Calculated properties

At the vdW-DF2 level, Sn2InAg4Sb (I4/mmm) shows an electronic DOS in a window of about ±0.2 eV centered on the Fermi energy of 0.598 states/eV per atom.
According to revTPSS, CrP (I41md) has an electronic DOS in a window of about ±0.2 eV centered on the Fermi energy of 0.951 states/eV per atom and an average v_F of 2.311 10⁵ m/s.
According to GGA-PBEsol, CdAuY4 (P4/mmm) has an electronic DOS in a window of about ±0.2 eV centered on the Fermi energy of 1.701 states/eV per atom, a polycrystalline shear modulus in the Voigt-Reuss-Hill approximation of 23.55 GPa, an E_VRH of 61.96 GPa, a single-crystal elastic constant C11 of 85.51 GPa, a single-crystal elastic constant C12 of 48.37 GPa and a single-crystal elastic constant C13 of 46.80 GPa.
At the r²SCAN level, antiperovskite AlTi3C shows an electronic DOS in a window of about ±0.2 eV centered on the Fermi energy of 0.570 states/eV per atom.
At the GGA-PBEsol level, Ga2PbZnBa (Imm2) shows an electronic DOS in a window of about ±0.2 eV centered on the Fermi energy of 0.311 states/eV per atom, a polycrystalline shear modulus in the Voigt-Reuss-Hill approximation of 24.29 GPa, an E_VRH of 62.27 GPa, a polycrystalline Poisson's ratio ν (Hill average) of 0.282, a polycrystalline longitudinal sound velocity of 3.264 km s⁻¹ and a shear sound speed (polycrystalline) of 1.800 km s⁻¹.
At the optB88-vdW level, HfTiN2 (R-3m) (at a pressure of 8 GPa) shows an electronic DOS in a window of about ±0.2 eV centered on the Fermi energy of 0.394 states/eV per atom and an average v_F of 6.360 10⁵ m/s.
At the HSE06 level, Pt2LaSrP2 (P-3m1) (-1% biaxial strain parallel to (0001)) shows an electronic DOS in a window of about ±0.2 eV centered on the Fermi energy of 0.154 states/eV per atom.
At the v2-sregTM level, VNi2AgS4 (P-42m) (+2% biaxial strain parallel to (001)) (remark: doubtful: the average over energy may be far from the value at the Fermi level itself, and can even change the other way) shows an electronic DOS in a window of about ±0.2 eV centered on the Fermi energy of 0.569 states/eV per atom.
According to r²SCAN, ScCu2GeP (I4mm) has an electronic DOS in a window of about ±0.2 eV centered on the Fermi energy of 0.462 states/eV per atom.
According to WC, NiTi2ZrSi4 (Pm) has an electronic DOS in a window of about ±0.2 eV centered on the Fermi energy of 0.581 states/eV per atom.
At the GGA-PBEsol level, NiFe3 (Immm) (remark: doubtful) shows an electronic DOS in a window of about ±0.2 eV centered on the Fermi energy of 1.081 states/eV per atom.
At the HISS level, Zn4Co3 (R-3m) (cell parameters taken from Ir3Zn4) (remark: doubtful: a control may not isolate what it is meant to, or may not be quite as described) shows an electronic DOS in a window of about ±0.2 eV centered on the Fermi energy of 0.256 states/eV per atom, a spin polarization ratio near the Fermi energy of -21.54 % and a highest spin magnetic moment among all atomic sites of 1.967 Bohr magnetons.
According to GGA-PBEsol, Al2Fe5 (R-3m) has an electronic DOS in a window of about ±0.2 eV centered on the Fermi energy of 0.685 states/eV per atom, a spin polarization ratio near the Fermi energy of -22.78 % and a highest spin magnetic moment among all atomic sites of 2.313 Bohr magnetons.
According to HSE06, Co2Ta (Fd-3m) (at a pressure of 3 GPa) has an electronic DOS in a window of about ±0.2 eV centered on the Fermi energy of 0.806 states/eV per atom, a spin polarization ratio near the Fermi energy of 14.67 % and a highest spin magnetic moment among all atomic sites of 1.480 Bohr magnetons.
According to GGA-PBEsol, Mn2Cu3 (I4/mmm) (on the lattice of Mn2Au3) has an electronic DOS in a window of about ±0.2 eV centered on the Fermi energy of 0.552 states/eV per atom, a spin polarization ratio near the Fermi energy of -34.00 % and a highest spin magnetic moment among all atomic sites of 3.898 Bohr magnetons.
At the LDA level, CoCeSi (P4/nmm) shows an electronic DOS in a window of about ±0.2 eV centered on the Fermi energy of 2.343 states/eV per atom, a spin polarization ratio near the Fermi energy of 54.22 % and a highest spin magnetic moment among all atomic sites of 0.475 Bohr magnetons.
According to SCAN+rVV10, CuRu2Ti3 (P-3m1) has an electronic DOS in a window of about ±0.2 eV centered on the Fermi energy of 0.530 states/eV per atom.
According to r²SCAN, Sn2AgAu2Ni3 (Amm2) has an electronic DOS in a window of about ±0.2 eV centered on the Fermi energy of 0.575 states/eV per atom.
According to rev-vdW-DF2, C2GeSi (R3m) has an electronic DOS in a window of about ±0.2 eV centered on the Fermi energy of 0.240 states/eV per atom.
At the BEEF-vdW level, RuPt (R-3m) shows an electronic DOS in a window of about ±0.2 eV centered on the Fermi energy of 1.518 states/eV per atom and an average v_F of 4.106 10⁵ m/s.
According to SCAN+rVV10, NbLi2F6 (P-31m) has an electronic DOS in a window of about ±0.2 eV centered on the Fermi energy of 1.442 states/eV per atom.
At the HSE06 level, Mg5TiZr4 (P4/mmm) (+1% biaxial strain parallel to (001)) shows an electronic DOS in a window of about ±0.2 eV centered on the Fermi energy of 0.391 states/eV per atom.
According to GGA-PBEsol, Ga3Ru2Ti3 (P-62m) has an electronic DOS in a window of about ±0.2 eV centered on the Fermi energy of 0.701 states/eV per atom.
At the r²SCAN level, MoZr2Si2 (C2/m) shows an electronic DOS in a window of about ±0.2 eV centered on the Fermi energy of 0.479 states/eV per atom, a polycrystalline shear modulus in the Voigt-Reuss-Hill approximation of 90.03 GPa, an E_VRH of 227.0 GPa, a polycrystalline Poisson's ratio ν (Hill average) of 0.261, a polycrystalline longitudinal sound velocity of 6.624 km s⁻¹ and a shear sound speed (polycrystalline) of 3.768 km s⁻¹.